Simulation summary

Within PBEsol, Ba4SiGeTe8 (space group Pm) is found to have an E$_f$ of -1.04 eV/atom. Within MS0, Fr3KCl4 (space group Cmmm) (remark: doubtful) is found to have a reciprocal of the direction-averaged inverse hole effective mass of 1.463 m_0.